r2SCAN predicts that orthorhombic Fe₂PdAl₂B₂(100) [Cmmm] (t_film = 4.3 Å) has a mean distance to the closest neighbouring atom of 2.117 Å, a film thickness measured between the outermost atomic centers of 2.980 Å and a smallest interatomic separation of 1.749 Å.
r2SCAN predicts that tetragonal Mn₂Zr₂CGe₂(100) [I4/mmm] (t_film = 9.5 Å) has a mean distance to the closest neighbouring atom of 2.276 Å, a film thickness measured between the outermost atomic centers of 8.233 Å and a smallest interatomic separation of 1.974 Å.
r2SCAN predicts that the (110) surface of GaSn2Sb [I-42d] (11.2 Å film) has a mean distance to the closest neighbouring atom of 2.705 Å, a film thickness measured between the outermost atomic centers of 9.916 Å and a smallest interatomic separation of 2.629 Å.
PBEsol gives a (110) film of Mg2Sc2MnS6 (about 10 Å thick (on the ordered crystal's own axes), with Se for the outermost S) a mean distance to the closest neighbouring atom of 2.460 Å, a geometric thickness (center to center of the outermost atoms) of 10.31 Å and a d_NN between a substituted site and the rest of the film of 2.543 Å.
HSE06 gives monoclinic Sr₂Sn₃O₈(110) [C2/m] (t_film = 16.7 Å) a mean distance to the closest neighbouring atom of 2.095 Å, a film thickness measured between the outermost atomic centers of 15.11 Å and a smallest interatomic separation of 1.913 Å.
rVV10 predicts that a 2D sheet of monoclinic Sn₂ZrF₈ [C2/m] (1L) has a mean distance to the closest neighbouring atom of 2.074 Å, a geometric thickness (center to center of the outermost atoms) of 3.131 Å, an a of 7.563 Å and a cell length b of 9.619 Å.
PBEsol gives a film, in (101̄0) orientation, of MgAl₂B₆ (approximately 14 Å in thickness, {11-20}-oriented in the parent hexagonal frame, gallium in place of the outermost aluminum) a mean distance to the closest neighbouring atom of 1.933 Å, a geometric thickness (center to center of the outermost atoms) of 12.82 Å and a d_NN between a substituted site and the rest of the film of 2.461 Å.
r2SCAN gives tetragonal VSn(110) [I4/mmm] (t_film = 9.0 Å) a mean distance to the closest neighbouring atom of 2.543 Å, a film thickness measured between the outermost atomic centers of 7.287 Å and a smallest interatomic separation of 2.347 Å.
r2SCAN predicts that hexagonal CoNiCu₂(112̄0) [P6̄m2] (t_film = 4.9 Å) has a mean distance to the closest neighbouring atom of 2.389 Å, a film thickness measured between the outermost atomic centers of 3.605 Å and a smallest interatomic separation of 2.351 Å.
r2SCAN+D3(BJ) predicts that a 2D sheet of monoclinic TiGeTe₆ [C2/m] (2L) has a mean distance to the closest neighbouring atom of 2.782 Å, a geometric thickness (center to center of the outermost atoms) of 11.43 Å and a mean interlayer d-spacing of 6.922 Å.
r2SCAN gives tetragonal NaBTiO₄(100) [I4̄] (t_film = 7.4 Å) a mean distance to the closest neighbouring atom of 1.624 Å, a film thickness measured between the outermost atomic centers of 6.787 Å and a smallest interatomic separation of 1.321 Å.
r2SCAN gives the (100) surface of MgCuZn2Se4 [I-42m] (5.6 Å film) a mean distance to the closest neighbouring atom of 2.387 Å, a film thickness measured between the outermost atomic centers of 5.551 Å and a smallest interatomic separation of 2.324 Å.
PBEsol gives the (100) surface of Sr2Cu2CoO2Se2 [I4/mmm] (5.8 Å film) a mean distance to the closest neighbouring atom of 2.250 Å, a film thickness measured between the outermost atomic centers of 4.530 Å and a smallest interatomic separation of 1.843 Å.
PBEsol gives tetragonal SmScSi(100) [I4/mmm] (t_film = 8.5 Å) a mean distance to the closest neighbouring atom of 2.825 Å, a film thickness measured between the outermost atomic centers of 7.065 Å and a smallest interatomic separation of 2.664 Å.
PBEsol predicts that a film, in (110) orientation, of TaPd₂Zn (about 8 Å thick, with cobalt in place of the outermost palladium) has a mean distance to the closest neighbouring atom of 2.550 Å, a geometric thickness (center to center of the outermost atoms) of 5.957 Å and a d_NN between a substituted site and the rest of the film of 2.437 Å.
r2SCAN gives cubic TaOsSb(110) [F4̄3m] (t_film = 6.5 Å) a mean distance to the closest neighbouring atom of 2.610 Å, a film thickness measured between the outermost atomic centers of 4.811 Å and a smallest interatomic separation of 2.528 Å.
r2SCAN predicts that the (010) surface of HfZrBi [Pnma] (7.8 Å film) has a mean distance to the closest neighbouring atom of 2.946 Å, a film thickness measured between the outermost atomic centers of 6.401 Å and a smallest interatomic separation of 2.917 Å.
PBEsol predicts that monoclinic Ni₈Cu₃(100) [C2/m] (t_film = 3.8 Å) has a mean distance to the closest neighbouring atom of 2.350 Å, a film thickness measured between the outermost atomic centers of 3.095 Å and a smallest interatomic separation of 2.317 Å.
r2SCAN gives the (110) surface of Co3Ni2Si5 [P4/mmm] (5.9 Å film) a mean distance to the closest neighbouring atom of 2.343 Å, a film thickness measured between the outermost atomic centers of 4.143 Å and a smallest interatomic separation of 2.266 Å.
HSE06 predicts that monoclinic Sc₂Se₃(010) [P2₁/m] (t_film = 7.6 Å) has a mean distance to the closest neighbouring atom of 2.540 Å, a film thickness measured between the outermost atomic centers of 6.703 Å and a smallest interatomic separation of 2.468 Å.
r2SCAN predicts that monoclinic PdNiSn₄(010) [P2₁/c] (t_film = 3.5 Å) has a mean distance to the closest neighbouring atom of 2.519 Å, a film thickness measured between the outermost atomic centers of 1.769 Å and a smallest interatomic separation of 2.447 Å.
r2SCAN gives cubic TiVMoCo(110) [F4̄3m] (t_film = 10.5 Å) a mean distance to the closest neighbouring atom of 2.500 Å, a film thickness measured between the outermost atomic centers of 8.595 Å and a smallest interatomic separation of 2.405 Å.
r2SCAN predicts that the (001) surface of MgHf5Ir6 [Immm] (6.5 Å film) has a mean distance to the closest neighbouring atom of 2.747 Å, a film thickness measured between the outermost atomic centers of 4.670 Å and a smallest interatomic separation of 2.687 Å.
r2SCAN predicts that orthorhombic Ti₂NbCo₃(001) [Imma] (t_film = 5.9 Å) has a mean distance to the closest neighbouring atom of 2.519 Å, a film thickness measured between the outermost atomic centers of 4.239 Å and a smallest interatomic separation of 2.408 Å.